Computed values

According to DFT-r2SCAN, tetragonal Cd4ZnO5 [I4] has a nearest-neighbour Zn–O distance of 2.14 angstrom and a nearest-neighbour Cd–O distance of 2.29 angstrom.

According to DFT-r2SCAN, Na3Y(CO3)3 [Ama2] has a nearest-neighbour C–O distance of 1.28 angstrom, a nearest-neighbour Na–O distance of 2.27 angstrom and a nearest-neighbour Y–O distance of 2.37 angstrom.

According to r²SCAN+rVV10, CrGeSe3 [R-3] has a nearest-neighbour spacing d(Ge–Ge) of 2.33 angstrom, a nearest-neighbour Ge–Se distance of 2.37 angstrom and a nearest-neighbour Cr–Se distance of 2.58 angstrom.

At the r²SCAN+rVV10 level, orthorhombic ScAlTe3 [Ama2] shows a nearest-neighbour Al–Te distance of 2.58 angstrom and a nearest-neighbour Sc–Te distance of 2.88 angstrom.

According to DFT-r2SCAN, monoclinic Sr2LaIrO6 [P21/c] has a nearest-neighbour Ir–O distance of 1.97 angstrom, a nearest-neighbour La–O distance of 2.36 angstrom and a nearest-neighbour Sr–O distance of 2.54 angstrom.

At the DFT-r2SCAN level, cubic Ag3CrO4F [P-43m] shows a nearest-neighbour Cr–O distance of 1.65 angstrom, a nearest-neighbour Ag–O distance of 2.41 angstrom and a nearest-neighbour Ag–F distance of 2.52 angstrom.

At the r²SCAN+rVV10 level, monoclinic iridium tribromide [C2/m] shows a nearest-neighbour Ir–Br distance of 2.49 angstrom.

According to r²SCAN+rVV10, orthorhombic CaSn3Se4 [Cmmm] has a nearest-neighbour Ca–Se distance of 2.96 angstrom and a nearest-neighbour Sn–Se distance of 2.99 angstrom.